Computed values

* 4H-silicon carbide (P6₃mc, No. 186), Cᵢ-C_Si complex, 4H polytype, charge +1, spin 1/2, on the quasi-cubic site of Si, about Cs symmetry, nucleus: Si with 4 C at 1.87 to 1.89 Å, 2.75 Å from the atom with the most spin, mean of 2 alike: DD-PBE0 on HSE06 geometries (remark: the isotropic part lacks core polarization) ²⁹Si a_iso -57.3 MHz, axial spin-dipolar term b of the ²⁹Si A-tensor (A∥ = a_iso + 2b) -4.91 MHz
* diamond cubic silicon (Fd3̄m, No. 227), Fᵢ-Te_Si complex, charge 0, spin 1/2, about C3v symmetry, nucleus: Si with 4 Si at 2.35 to 2.36 Å, 5.79 Å from the atom with the most spin, mean of 6 alike: PBEsol on HSE06 geometries (remark: the cell is far too small for this state; sensitive to the k-mesh; the isotropic part lacks core polarization) ²⁹Si a_iso -18.3 MHz, axial spin-dipolar term b of the ²⁹Si A-tensor (A∥ = a_iso + 2b) -0.27 MHz